Calculated properties

1. beta1-Ni3Si: r2SCAN+rVV10 density of states N(E) averaged over approximately E_F ± 0.2 eV 0.541 states/eV per atom, mean Fermi speed 1.594 10⁵ m/s
2. Co3Sn4 in R-3m, (10-11) face, 10.3 Å thin film: GGA-PBEsol density of states N(E) averaged over approximately E_F ± 0.2 eV 0.953 states/eV per atom
3. B4CaV in P6/mmm, (11-20) face, 6.1 Å thin film: BEEF-vdW density of states N(E) averaged over approximately E_F ± 0.2 eV 0.404 states/eV per atom
4. Mn2B in Fddd, (010) surface, 7.1 Å film: r²SCAN (remark: doubtful: the cells may be in different spin or electronic states, so their differences needn't come from the stated change) density of states N(E) averaged over approximately E_F ± 0.2 eV 0.921 states/eV per atom
5. Hf2Au3 in I4/mmm, (110) surface, 4.9 Å film: HISS density of states N(E) averaged over approximately E_F ± 0.2 eV 0.531 states/eV per atom
6. Bi2CuU in P4/nmm, (1 0 0) face, 9.0 Å thin film: DFT-LDA (remark: not the ground state) density of states N(E) averaged over approximately E_F ± 0.2 eV 2.866 states/eV per atom, spin polarization P close to the Fermi level 75.34 %, largest single-site spin moment (m_max) 2.146 μB
7. BiCoCuIn in Pmc21: HISS density of states N(E) averaged over approximately E_F ± 0.2 eV 0.406 states/eV per atom
8. Al5TaTi4 in P4/mmm: GGA-PBEsol density of states N(E) averaged over approximately E_F ± 0.2 eV 0.812 states/eV per atom
9. NbSe5 in Cmcm, two-dimensional (2D) nanosheet, 1L nanosheet: BEEF-vdW density of states N(E) averaged over approximately E_F ± 0.2 eV 0.307 states/eV per atom
10. Al8CuRh2 in C2/m, (0 1 0) face, 20.4 Å thin film: GGA-PBEsol density of states N(E) averaged over approximately E_F ± 0.2 eV 0.350 states/eV per atom
11. Ge2Ti2V in P4/mbm, (1 0 1) face, 9.3 Å thin film: HSE density of states N(E) averaged over approximately E_F ± 0.2 eV 0.424 states/eV per atom
12. In4SnTe5 in I4/mmm: mBEEF density of states N(E) averaged over approximately E_F ± 0.2 eV 0.486 states/eV per atom
13. Ge3MoSiW in Cm, (0 1 0) face, 8.2 Å thin film: GGA-PBEsol density of states N(E) averaged over approximately E_F ± 0.2 eV 0.609 states/eV per atom
14. Cu6NiPt in C2/m, (0 1 0) face, 9.1 Å thin film: GGA-PBEsol (remark: doubtful) density of states N(E) averaged over approximately E_F ± 0.2 eV 0.549 states/eV per atom
15. Co6V7 in R-3m, (10-11) face, 11.9 Å thin film: GGA-PBEsol density of states N(E) averaged over approximately E_F ± 0.2 eV 1.464 states/eV per atom
16. Ca2SrZn3 in P4/mmm, (1 1 0) face, 5.2 Å thin film: GGA-PBEsol density of states N(E) averaged over approximately E_F ± 0.2 eV 0.707 states/eV per atom
17. AgLuSn, (10-10) slab, around 8 angstroms thick, outermost silver swapped out for lithium: GGA-PBEsol density of states N(E) averaged over approximately E_F ± 0.2 eV 0.692 states/eV per atom
18. ZrCo2Ni4 in I4/mmm, (101) surface, 7.3 Å film: HSE density of states N(E) averaged over approximately E_F ± 0.2 eV 0.387 states/eV per atom, spin polarization P close to the Fermi level -6.55 %, largest single-site spin moment (m_max) 2.271 μB
19. Y5Te, (110) film, about 13 Å thick, with Lu for the outermost Y: v2-sregTM density of states N(E) averaged over approximately E_F ± 0.2 eV 1.395 states/eV per atom
20. CuSr2 in I4/mcm, (1 0 1) face, 5.1 Å thin film: r2SCAN+SOC density of states N(E) averaged over approximately E_F ± 0.2 eV 0.850 states/eV per atom
21. C2Hf4N3Nb in Cm, (0 1 0) face, 4.5 Å thin film: HSE density of states N(E) averaged over approximately E_F ± 0.2 eV 0.267 states/eV per atom
22. N4Nb2WZr in P3m1: BLYP density of states N(E) averaged over approximately E_F ± 0.2 eV 0.409 states/eV per atom
23. Cu8Ge in I4/mmm, (1 0 0) face, 3.8 Å thin film: GGA-PBEsol (remark: doubtful) density of states N(E) averaged over approximately E_F ± 0.2 eV 0.380 states/eV per atom
24. VMo3 in Fm-3m, (110) surface, 4.4 Å film: HISS density of states N(E) averaged over approximately E_F ± 0.2 eV 0.902 states/eV per atom
25. CoPt2Zr in I4/mmm, (1 0 0) face, 5.8 Å thin film: r²SCAN density of states N(E) averaged over approximately E_F ± 0.2 eV 0.881 states/eV per atom, spin polarization P close to the Fermi level -10.18 %, largest single-site spin moment (m_max) 2.110 μB
26. Sr2Ti2AsSbOF2 in I4mm, (100) surface, 6.1 Å film: GGA-PBEsol density of states N(E) averaged over approximately E_F ± 0.2 eV 0.544 states/eV per atom
27. Rh3W in P63/mmc: HSE density of states N(E) averaged over approximately E_F ± 0.2 eV 0.591 states/eV per atom
28. Cu2In3Y3 in P-62m, (10-10) face, 6.5 Å thin film: GGA-PBEsol (remark: doubtful) density of states N(E) averaged over approximately E_F ± 0.2 eV 1.057 states/eV per atom
29. Co2Al5 in R-3m: r²SCAN density of states N(E) averaged over approximately E_F ± 0.2 eV 0.455 states/eV per atom, spin polarization P close to the Fermi level -37.38 %, largest single-site spin moment (m_max) 0.961 μB
30. AsLaORh in P4/nmm, (1 0 0) face, 8.2 Å thin film: mBEEF density of states N(E) averaged over approximately E_F ± 0.2 eV 0.199 states/eV per atom
31. Ca6GePd2 in P-62m, (10-10) face, 6.7 Å thin film: GGA-PBEsol density of states N(E) averaged over approximately E_F ± 0.2 eV 0.980 states/eV per atom
32. Mg2Sn5 in P4/mbm, (1 0 0) face, 15.6 Å thin film: r²SCAN density of states N(E) averaged over approximately E_F ± 0.2 eV 0.402 states/eV per atom